r2SCAN with HSE06 band edges run on ordered PbZr₀.₅Ti₀.₅O₃ (R3m, No. 160), Co substituting for Ti (remark: a further charge may be stable; this method missed its lab check) finished: q_max (stable charge states) = 4 e, minimum stable charge q_min = -2 e
DD-RSH-CAM run on ordered AlSb₀.₇₅As₀.₂₅ (P4̄3m, No. 215), Pt substituting for Al, an ordered alloy finished: q_max (stable charge states) = 1 e
r2SCAN with HSE06 band edges run on ordered AlSb₀.₁₂₅As₀.₈₇₅ (F4̄3m, No. 216), Ba substituting for Al, an ordered alloy, on the 16e site with 4 As neighbours at a mean 2.48 Å (remark: this method missed its lab check) finished: q_max (stable charge states) = 0.00 e, minimum stable charge q_min = -1 e
hybrid DFT (HSE06) run on rhombohedral bismuth telluride (R3̄m, No. 166), H substituting for Te, on the 6c site with 3 Bi + 2 Te neighbours at a mean 3.36 Å (remark: a charge may not be stable; this method missed its lab check) finished: q_max (stable charge states) = 1 e, minimum stable charge q_min = -3 e
DD-RSH-CAM run on ordered Ga₀.₈₇₅Al₀.₁₂₅As (F4̄3m, No. 216), Be substituting for Al, an ordered alloy (remark: this method missed its lab check) finished: q_max (stable charge states) = 0.00 e, minimum stable charge q_min = -1 e
hybrid DFT (HSE06) run on ordered Ga₀.₅Al₀.₅Sb (P4̄m2, No. 115), Ti substituting for Ga, an ordered alloy (remark: this method missed its lab check) finished: q_max (stable charge states) = 0.00 e, minimum stable charge q_min = -1 e
DD-RSH-CAM run on inverse spinel zinc orthostannate (P4₁22, No. 91), Pd substituting for Zn, on the 4a site with 6 O neighbours at a mean 2.13 Å finished: q_max (stable charge states) = 2 e, minimum stable charge q_min = 0.00 e
DD-RSH-CAM run on ordered Mg₀.₁₂₅Zn₀.₈₇₅Se (F4̄3m, No. 216), Ru substituting for Zn, an ordered alloy, on the 4b site with 4 Se neighbours at a mean 2.47 Å finished: q_max (stable charge states) = 2 e, minimum stable charge q_min = -1 e
hybrid DFT (HSE06) run on zinc-blende ZnS (F-43m), interstitial Ar (remark: the carriers may be the host's own; a lower state may be missing; this method missed its lab check) finished: q_max (stable charge states) = 2 e, minimum stable charge q_min = 0.00 e
hybrid DFT (HSE06) run on luzonite Ga3AlAs4 (P-43m), Ag on Ga's site, an ordered alloy finished: q_max (stable charge states) = 0.00 e, minimum stable charge q_min = -2 e
r2SCAN with HSE06 band edges run on ordered Hf₀.₅Zr₀.₅O₂ (P1̄, No. 2), Se substituting for O, an ordered alloy, on the 2i site with 1 Hf + 2 Zr + 1 O neighbours at a mean 2.20 Å (remark: a further charge may be stable) finished: q_max (stable charge states) = 6 e, minimum stable charge q_min = 0.00 e
hybrid DFT (HSE06) run on monoclinic arsenic triselenide, Cd substituting for As, on the 4e site with 3 Se neighbours at a mean 2.42 Å (remark: a charge may not be stable; not checked against measurements) finished: q_max (stable charge states) = 3 e
hybrid DFT (HSE06) run on Al7BN8 (Cm), interstitial Mo, an ordered alloy (remark: a lower state may be missing; this method missed its lab check) finished: q_max (stable charge states) = 5 e
hybrid DFT (HSE06) run on wurtzite cadmium sulfide (P6₃mc, No. 186), Pt substituting for Cd finished: q_max (stable charge states) = 1 e, minimum stable charge q_min = -1 e
DD-RSH-CAM run on galena (lead sulfide) (Fm3̄m, No. 225), In substituting for Pb (remark: this method missed its lab check) finished: q_max (stable charge states) = 1 e, minimum stable charge q_min = 0.00 e
DD-RSH-CAM run on zinc-blende CdTe (F-43m), P on Te's site (remark: a charge may not be stable; this method missed its lab check) finished: q_max (stable charge states) = 1 e
r2SCAN with HSE06 band edges run on GaAl7N8 (Cm), Re on Al's site, an ordered alloy, on the 4b site with 4 N neighbours at a mean 1.89 Å (remark: a charge may not be stable) finished: q_max (stable charge states) = 4 e
r2SCAN with HSE06 band edges run on ordered In₀.₂₅Al₀.₇₅As (P4̄3m, No. 215), S substituting for As, an ordered alloy (remark: a charge may not be stable; a further charge may be stable; this method missed its lab check) finished: q_max (stable charge states) = 1 e, minimum stable charge q_min = -1 e
r2SCAN with HSE06 band edges run on magnesium aluminate spinel, Ti interstitial defect (remark: a lower state may be missing; a further charge may be stable) finished: q_max (stable charge states) = 4 e, minimum stable charge q_min = 0.00 e
hybrid DFT (HSE06) run on rocksalt lead selenide (Fm3̄m, No. 225), As substituting for Se (remark: this method missed its lab check) finished: q_max (stable charge states) = 0.00 e, minimum stable charge q_min = -1 e
r2SCAN with HSE06 band edges run on GaAl3P4 (P-43m), Co on Ga's site, an ordered alloy (remark: this method missed its lab check) finished: q_max (stable charge states) = 1 e, minimum stable charge q_min = -1 e
r2SCAN with HSE06 band edges run on ordered Ga₀.₇₅Al₀.₂₅P (P4̄3m, No. 215), Na substituting for Ga, an ordered alloy (remark: a charge may not be stable) finished: q_max (stable charge states) = 1 e
DD-RSH-CAM run on indium arsenide, Ni interstitial defect (remark: a lower state may be missing; a further charge may be stable; this method missed its lab check) finished: q_max (stable charge states) = 2 e, minimum stable charge q_min = 0.00 e
DD-RSH-CAM run on wurtzite cadmium selenide, K interstitial defect (remark: a lower state may be missing; this method missed its lab check) finished: q_max (stable charge states) = 1 e, minimum stable charge q_min = 0.00 e
DD-RSH-CAM run on LiNbO3-type lithium tantalate, Fe interstitial defect (remark: a lower state may be missing; the carriers may be the host's own; a charge may not be stable; a further charge may be stable; this method missed its lab check) finished: q_max (stable charge states) = 6 e
DD-RSH-CAM run on Si2CN4 (Aea2), vanadium (V, which isn't a vacancy) on Si's site (remark: this method missed its lab check) finished: q_max (stable charge states) = 1 e
r2SCAN+rVV10 with HSE06 band edges run on stibnite (antimony trisulfide), Nb substituting for Sb, on the 4c site with 5 S neighbours at a mean 2.70 Å (remark: a further charge may be stable) finished: q_max (stable charge states) = 2 e
r2SCAN with HSE06 band edges run on ordered In₀.₂₅Al₀.₇₅P (P4̄3m, No. 215), O substituting for P, an ordered alloy (remark: a further charge may be stable; this method missed its lab check) finished: q_max (stable charge states) = 1 e, minimum stable charge q_min = -1 e
hybrid DFT (HSE06) run on ordered InAs₀.₂₅P₀.₇₅ (P4̄3m, No. 215), Pt interstitial defect, an ordered alloy (remark: a lower state may be missing; this method missed its lab check) finished: q_max (stable charge states) = 1 e, minimum stable charge q_min = 0.00 e
r2SCAN with HSE06 band edges run on rhombohedral BaTiO3 (R3m), Au on Ba's site (remark: the carriers may be the host's own; a charge may not be stable; this method missed its lab check) finished: q_max (stable charge states) = 3 e
r2SCAN with HSE06 band edges run on orthorhombic perovskite lead zirconate (Pbam, No. 55), Cu interstitial defect (remark: a lower state may be missing; a further charge may be stable; the carriers may be the host's own) finished: q_max (stable charge states) = 3 e, minimum stable charge q_min = -1 e
DD-RSH-CAM run on rhombohedral lanthanum aluminate, Ca substituting for Al (remark: the carriers may be the host's own; a charge may not be stable; a further charge may be stable; this method missed its lab check) finished: q_max (stable charge states) = 1 e